Calculated properties

Pb₃STeSe (C2/m) was studied in r²SCAN, where its highest zone-centre vibration of the computed cell equals 189.5 cm⁻¹ and its energy of mixing from Pb3STe2 and Pb3SSe2 in the P-3m1 structure equals 13.96 meV/atom.
SrCa2Se3 (Immm) was studied in GGA-PBEsol, where its highest zone-centre vibration of the computed cell equals 229.0 cm⁻¹.
CuGaTeSe (Cc) was studied in LDA, where its highest zone-centre vibration of the computed cell equals 242.0 cm⁻¹ and its energy of mixing from CuGaSe2 and CuGaTe2 in the I-42d structure equals 11.93 meV/atom.
Within r²SCAN, Cr2Sn3Ge (Amm2) is found to have a highest zone-centre vibration of the computed cell of 262.1 cm⁻¹ and an energy of mixing from CrSn2 and CrGe2 in the I4/mmm structure of 45.35 meV/atom.
HfGaSb (P4/nmm) was studied in PET-OMat-S (machine-learned potential), where its highest zone-centre vibration of the computed cell equals 174.8 cm⁻¹.
Within MACE-MPA-0 (machine-learned potential), ZrCu₂Ge₂ (Fmmm) is found to have a highest zone-centre vibration of the computed cell of 296.6 cm⁻¹.
InAl4P2Sb3 (Cm) was studied in HSE, where its highest zone-centre vibration of the computed cell equals 409.8 cm⁻¹.
Sr2WO5 (C2/c) (+2.4% biaxial strain in the (001) plane) was studied in GGA-PBEsol, where its highest zone-centre vibration of the computed cell equals 924.0 cm⁻¹, its energy relative to the unstrained cell equals 6.076 meV/atom and its mean in-plane stress, positive in tension equals 2.829 GPa.
Within r²SCAN, K₄Na₂Li₂TeSe₃ (Fmm2) is found to have a highest zone-centre vibration of the computed cell of 308.6 cm⁻¹ and an energy of mixing from K2NaLiTe2 and K2NaLiSe2 in the P-4m2 structure of 9.654 meV/atom.
Within EAM (force field), TiNiPd₂ (P4/mmm) is found to have a highest zone-centre vibration of the computed cell of 287.5 cm⁻¹ and an energy of mixing from TiNi3 and TiPd3 in the Pm-3m structure of 29.61 meV/atom.
ScGaWO6 (P-31c) was studied in PET-OMat-S (machine-learned potential), where its highest zone-centre vibration of the computed cell equals 768.1 cm⁻¹.
K3RbSr4Bi4 (I4mm) was studied in HSE, where its highest zone-centre vibration of the computed cell equals 146.6 cm⁻¹ and its energy of mixing from RbSrBi and KSrBi in the P4/nmm structure equals 0.772 meV/atom.
HfBr₄ (P2/c) was studied in rVV10, where its highest zone-centre vibration of the computed cell equals 241.0 cm⁻¹.
Within r2SCAN+rVV10, CaInSI (R3m) is found to have a highest zone-centre vibration of the computed cell of 245.5 cm⁻¹.
SrZnNCl (Cm) was studied in GGA-PBEsol, where its highest zone-centre vibration of the computed cell equals 471.8 cm⁻¹.
In₂AlN₃ (Pm) was studied in SevenNet-0 (machine-learned potential), where its highest zone-centre vibration of the computed cell equals 643.2 cm⁻¹.
MgPb₂As₂ (C2/m) was studied in MACE-MPA-0 (machine-learned potential), where its highest zone-centre vibration of the computed cell equals 179.2 cm⁻¹.
Within GGA-PBEsol, Lu₃BiSb₂O₆ (C2/m) is found to have a highest zone-centre vibration of the computed cell of 562.0 cm⁻¹.
Nb₃Se (Pm3̄n) was studied in HSE12s+SOC, where its highest zone-centre vibration of the computed cell equals 297.1 cm⁻¹, its Poisson's ratio (Hill average) equals 0.290, its longitudinal speed of sound in a polycrystal equals 5.775 km/s, its transverse speed of sound in a polycrystal equals 3.138 km/s and its elastic Debye temperature equals 408.8 K.
SbAs3O2S4 (Cm) was studied in HSE06+D3(BJ), where its highest zone-centre vibration of the computed cell equals 767.1 cm⁻¹.
Within PET-OMat-S (machine-learned potential), ordered W₀.₅Mo₀.₅Si₂ (P4/mmm) is found to have a highest zone-centre vibration of the computed cell of 430.8 cm⁻¹.
Within r²SCAN, delafossite InCuO₂ (R3̄m) is found to have a highest zone-centre vibration of the computed cell of 672.1 cm⁻¹.
tetragonal SrZrO₃ was studied in r2SCAN+D3(BJ)-ATM, where its highest zone-centre vibration of the computed cell equals 813.7 cm⁻¹.
MoWIrCu (F222) was studied in MACE-MPA-0 (machine-learned potential), where its highest zone-centre vibration of the computed cell equals 225.9 cm⁻¹ and its energy of mixing from W2IrCu and Mo2IrCu in the I4/mmm structure equals 2.449 meV/atom.
Ga₄AlP₂Bi₂Sb (Cm) was studied in r²SCAN, where its highest zone-centre vibration of the computed cell equals 400.0 cm⁻¹ and its energy of mixing from Ga4AlP2Sb3 and Ga4AlP2Bi3 in the Cm structure equals 3.695 meV/atom.
Within PET-MAD-S 1.6 (machine-learned potential), TiMoGe₂Si₂ (F222) is found to have a highest zone-centre vibration of the computed cell of 382.5 cm⁻¹.
Within PET-OMat-S (machine-learned potential), LiNi2Ge (Immm) is found to have a highest zone-centre vibration of the computed cell of 459.0 cm⁻¹.
Within rigid-ion Morse (force field), Ba₈SiGe₃O₁₆ (Pm) is found to have a highest zone-centre vibration of the computed cell of 900.1 cm⁻¹ and an energy of mixing from Ba2SiO4 and Ba2GeO4 in the Pnma structure of 1.578 meV/atom.
Within r2SCAN+D3(BJ), SnPt₃S₄Se₂Te₂ (P1) is found to have a highest zone-centre vibration of the computed cell of 303.4 cm⁻¹ and an energy of mixing from Pt2S2SeTe and Sn2S2SeTe in the Cm structure of -24.29 meV/atom.
Within PET-OMat-S (machine-learned potential), ZrRh₃ (R3̄m) is found to have a highest zone-centre vibration of the computed cell of 211.6 cm⁻¹.
Within HISS, MnGeF6 (P-1) is found to have a highest zone-centre vibration of the computed cell of 688.6 cm⁻¹ and a largest spin moment on one atom of 4.506 μB.
Within MACE-MPA-0 (machine-learned potential), Y₃Ag (P4/mmm) is found to have a highest zone-centre vibration of the computed cell of 120.6 cm⁻¹.